| Compound | System | Functional | Remark | Result |
|---|---|---|---|---|
| fcc Cu(111)/S/fcc Cu(111) junction with 12 S atoms per nm² | from bottom to top, no twist between close-packed directions, aligned leads | LAK + Landauer transport | the same calculation in r2SCAN missed its lab check on sharp joins of pure metals; an idealized interface | specific resistance 5.47 fΩ m²; mean electron reflection probability 85.9 %; Landauer conductance per area 0.1571 ×10¹⁵ S/m² |
| C54 TiSi2(001) / 2.6 O atoms per nm² / bcc Mo(110) junction | order: bottom to top, matched surface cells: 4:11, maximum strain: 2%, rotation of close-packed rows from the preceding crystal's: 13°, axis convention: a < b < c | PBEsol + Landauer transport | the same calculation in r2SCAN missed its lab check on sharp joins of pure metals; an idealized interface | specific resistance 2.09 fΩ m²; mean electron reflection probability (incident from the lower TiSi2) 45.5 %; mean electron reflection probability (incident from the upper Mo) 75.7 %; Landauer conductance per area 0.2894 ×10¹⁵ S/m² |